transition-state theory on rev-vdW-DF2//r²SCAN+rVV10 predicts that the reaction O-H* + HfCp2Me2 → O-Hf(C5H5)2Me* + CH4 (HfCp2Me2 = bis(cyclopentadienyl)dimethylhafnium) on amorphous SiO2 with 4.1 OH per nm² (1.45 nm² cell, gas at 10 Pa) (remark: this method missed its lab check on sticking probabilities; a lower path may exist; one patch of a glass that a learned potential made; the slab has a lower form) has a log10 of the net rate per site in s⁻¹ at 150 °C, ignoring competing reactions of 4.1, a log10 of the net rate per site in s⁻¹ at 250 °C, ignoring competing reactions of 4.0, a log10 of the net rate per site in s⁻¹ at 350 °C, ignoring competing reactions of 3.7 and a log10 of the net rate per site in s⁻¹ at 450 °C, ignoring competing reactions of 3.1.